Computed values

ωB97M-V//ωB97X-D3(BJ) gives the gas-phase dissociative ionization e⁻ + CuCp(thf) → Cu(thf) + Cp⁺ + 2 e⁻ (thf: tetrahydrofuran) (remark: not checked against measurements) a thermodynamic threshold energy at 0 K of 11.45 eV. RPBE ΔSCF on r2SCAN+rVV10 geometries gives an F atom (bonded to Ta, and to Ru of the surface; one of 3 alike) of intact adsorbed TaF5 on pristine Ru(0001) (adsorbed at an areal density of 0.99/nm²) (remark: not checked against measurements) a core-level shift (CLS) of F 1s, after addition of the surface's pre-adsorption work function, with respect to F bonded to Ta and 1.88 Å from its heavy neighbour in the free TaF5 molecule of -3.11 eV. ωB97M-V//ωB97X-D3(BJ) gives the gas-phase dissociation TaCl4(acac)⁺ → TaCl3(acac)⁺ + Cl (acac: acetylacetonato) (remark: not checked against measurements) a dissociation energy D_0 of 1.06 eV. LAK on r2SCAN geometries gives a Ga atom (bonded to 4 O at 1.83 to 1.88 Å) in InGaZnO4 (amorphous, low density, 5.53 g/cm³) (quenched structure 3, no defects) (remark: such values missed their lab check; a learned potential made the glass; the sign means little, as η is near 1) a ⁷¹Ga quadrupolar coupling constant C_Q of 12.0 MHz. scalar-relativistic r2SCAN gives the isolated neutral Si–I diatomic system (lowest-energy state found, μ > 0 for I(δ+) polarity) a dipole moment at a separation of 2 Å of 1.64 D and a dipole moment at a separation of 2.2 Å of 0.78 D. r2SCAN+rVV10 predicts that a C atom (bonded to 3 H and C; one of 2 alike) of intact adsorbed AlMe2(OiPr) on α-SiO2(0001) (quartz) with 9.7 geminal Si–OH groups per nm² (adsorbed at an areal density of 0.70/nm²) has an internuclear distance of the carbon-hydrogen bond of 1.09 angstrom, a bonded C–C distance of 1.52 angstrom and a height above the topmost non-hydrogen atom of the adsorbate-free surface of 2.8 angstrom. ωB97X-D3(BJ) gives the homogeneous gas reaction RhF6 + SiH3 → RhF5 + SiH3F (abstraction route) a charge on Rh in the first product from Hirshfeld population analysis of 0.99 e, a distance between the newly bonded Si and F atoms in the second product of 1.61 angstrom, a Mayer bond order of the new Si-F bond in the second product of 1.06 and a Hirshfeld charge on Si in the second product of 0.43 e. r2SCAN predicts that Hf0.5Zr0.5O2:Ce (Pca2₁, Ce on 6.25% of cation sites) (ε = -1% (biaxial), (111) film, Hf15Zr15Ce2O64 SQS supercell, uniform P reversal along the tetragonal-mediated path) (remark: the same calculation in r2SCAN+rVV10 missed its lab check; real films switch at far lower fields) has an intrinsic coercive field from the maximum slope of the switching path, forward of 10.7 MV/cm and a backward intrinsic coercive field (maximum-slope estimate from the switching path) of 11.5 MV/cm. rev-vdW-DF2//r2SCAN+rVV10 predicts that the reaction Ga(acac)2* + F* → Ga vacancy + GaF(acac)2(g) at a top Ga atom (originally bonded to 3 F and 2 O) on fluorinated beta-Ga2O3(010), 11.6 F/nm² (1.37 nm² slab cell) (remark: not checked against measurements; a state may be metastable; the surface is metastable, as it has a lower form) has an energy to desorb the etch product of 4.07 eV. r2SCAN predicts that diffusion of the Ru self-interstitial along the coincidence interface of RuAl(110) with Ta-terminated WC-type TaN(0001) (matched at 6:10 surface cells, rotated by 24.7°, TaN strained by 1.6% and -0.5%) (remark: this method missed its lab check; an idealized interface) has a segregation energy referenced to the identical defect in bulk RuAl (negative values favor segregation) of -1.31 eV. optB88-vdW//rev-vdW-DF2 predicts that the reaction Ru(dmbd)(CO)2* → Ru(dmbd)(CO)* + CO* on Al-terminated RuAl(100) (dmbd: 2,3-dimethylbutadiene) (remark: the same calculation in rev-vdW-DF2 missed its lab check) has an activation energy (Ea) relative to the adsorbed reactant state of 0.61 eV. r2SCAN gives polar orthorhombic (Pca21) HfO2 with Yb on 6.25% of the cation sites and compensating vacancies on 1.56% of the O sites (fully relaxed, single Hf30Yb2O63 SQS) an average low-frequency dielectric constant at constant strain of 21.5, a clamped static relative permittivity along a (long axis) of 19.0, a κ along b (static, fixed strain) of 23.0 and a static dielectric tensor component ε33 at fixed strain, with 3 along the polar axis c of 22.4.